DFT results

formula & symmetry & system & theory & calculated VBM–CBM gap [eV] \\
\hline
MnRuAuAl & F$\bar{4}$3m, no. 216 & - & AM05 & 0.00 \\
LaCoIn$_5$ & P4/mmm, no. 123 & - & LDA & 0.00 \\
InAl4Sb5 & I-4 & - & evGW0@r2SCAN & 1.72 \\
HfMoB$_2$ & Amm2, no. 38 & - & HSE06 & 0.00 \\
Pb$_2$Zn$_2$Se$_3$Te & Cm, no. 8 & - & HSE06 & 1.35 \\
CdZn$_2$S$_3$ & P6$_3$mc, no. 186 & - & LDA & 1.36 \\
La3CuSnSe7 & No. 173 & uniaxial strain ε = -1.5% along [11-20] & RS-DDH & 2.13 \\
MgCuInTeS$_2$ & Cm, no. 8 & - & HSE06 & 0.75 \\